CHfNbSn (space group No. 186), (10-10)-oriented surface, 8.4 Å film
functional: DFT-r2SCAN
average distance from each atom to its closest neighbor: 2.371 Å
film thickness (nucleus to nucleus): 7.470 Å
shortest interatomic distance d_min: 2.120 Å

MgNi2Zr, (010) thin film, about 10 Å thick (on the ordered crystal's own axes), with In for the outermost Mg
functional: DFT (LDA)
work function: 4.31 eV

ordered LaNiGe0.5Si0.5 (space group No. 187), (11-20)-oriented surface, 8.1 Å film
functional: HISS
remark: doubtful: it includes the strain energy of another functional's geometry
surface energy per unit area: 1.41 J/m²

PtSe6V2 (space group No. 12), nanosheet, 1 layer
functional: DFT-r2SCAN
electronic density of states near the Fermi level (within about 0.2 eV): 0.277 states/eV per atom
spin polarisation near the Fermi level: 50.48 %
maximum local spin moment: 1.358 μ_B

Cu2NiSn4 (space group No. 12), (001)-oriented surface, 10.3 Å film
functional: TM
electronic density of states near the Fermi level (within about 0.2 eV): 0.402 states/eV per atom

AuSe3SrY (space group No. 11)
functional: GAM
remark: doubtful
mean high-frequency relative permittivity: 7.933
direction-averaged n(0): 2.817

AsTe3Y4 (space group No. 139), (100)-oriented surface, 6.0 Å film
functional: DFT-HSE06
remark: doubtful: it includes the strain energy of another functional's geometry
surface energy per unit area: 0.38 J/m²

InPd2Pu2 (space group No. 127), (100)-oriented surface, 11.1 Å film
functional: DFT-PBEsol
remark: not the ground state
work function: 3.13 eV

C3Ta2W (space group No. 139), (001)-oriented surface, 19.8 Å film
functional: DFT-PBEsol
electronic density of states near the Fermi level (within about 0.2 eV): 0.370 states/eV per atom

Co6HfSi6 (space group No. 191), (10-11)-oriented surface, 11.0 Å film
functional: DFT-HSE06
electronic density of states near the Fermi level (within about 0.2 eV): 0.297 states/eV per atom

Cu2MoPt3 (space group No. 123)
functional: OFR2
electronic density of states near the Fermi level (within about 0.2 eV): 0.618 states/eV per atom

Hf2MgN5Zr2 (space group No. 8)
functional: MACE-MPA-0 (machine-learned potential)
Voigt–Reuss–Hill shear modulus: 133.9 GPa
Young's modulus (Voigt–Reuss–Hill average): 335.3 GPa
max. Γ phonon freq. (computed cell): 465.0 1/cm
ΔE_mix vs. I4/m MgHf4N5 and I4/m MgZr4N5: -0.750 meV/atom
νH: 0.252
longitudinal sound velocity vl (polycrystalline): 6.680 km/s

C4TaV5, (100) thin film, about 12 Å thick (on the ordered crystal's own axes), with Nb for the outermost V
functional: DFT-PBEsol
average distance from each atom to its closest neighbor: 2.049 Å
thickness between the outermost atoms: 10.79 Å
distance from a substituted site to the nearest host atom in the film: 2.094 Å

AlGa2NP2 (space group No. 119), (100)-oriented surface, 5.5 Å film
functional: r2SCAN+D3(BJ)
ionization energy: 5.26 eV

La4GeTe3 (space group Cmmm)
functional: DFT (LDA)
electronic density of states near the Fermi level (within about 0.4 eV): 0.421 states/eV per atom

GeO4Ti (space group No. 18), Sb_Ge, 1 in 8
functional: DFT-r2SCAN
lattice constant a: 4.457 Å
b-axis length: 4.850 Å
c: 5.457 Å
doped-site bond distance d_avg, averaged over the 6 nearest neighbours: 1.980 Å
atomic volume change ΔΩ/Ω0: 1.624 %

As3Cd2CsMg2 (space group No. 99), Va_Cs^{×}, 32-atom cell, from the pure elements
functional: MS1
remark: doubtful: it includes the strain energy of another functional's geometry
E_form: 2.77 eV

AgCu4Sn (space group F-43m), Al substituting for Sn, 1 in 4
functional: WC
remark: doubtful: it includes the strain energy of another functional's geometry
substitution energy E_sub: -0.25 eV

Co7Pd2Ni5 (space group P3m1), Al substituting for Co (site 6 of 7), 4.76% Al
functional: DFT-PBEsol
electronic density of states near the Fermi level (within about 0.4 eV): 1.255 states/eV per atom
spin polarisation near the Fermi level: -60.41 %
M_tot per cell: 42.49 μ_B
maximum local spin moment: 1.694 μ_B

scheelite-type hafnium germanate, Zn_Ge, 1 in 4
functional: r2SCAN+rVV10
M_tot per cell: 2 μ_B
maximum local spin moment: 0.329 μ_B

AgInSe3Zn (space group No. 8), (010)-oriented surface, 8.3 Å film
functional: r2SCAN+D3(BJ)-ATM
ionization energy: 5.80 eV

NbNi4 (space group No. 74), (100)-oriented surface, 7.6 Å film
functional: r2SCAN+rVV10
surface energy per unit area: 2.81 J/m²

RhRuSi2Sr2 (space group No. 115)
functional: SevenNet-0 (machine-learned potential)
bulk modulus B: 33 GPa

Al2Au4Mn (space group No. 139), Va_Mn^{×}, 28-atom cell, from the pure elements
functional: DFT-PBEsol
E_form: 0.85 eV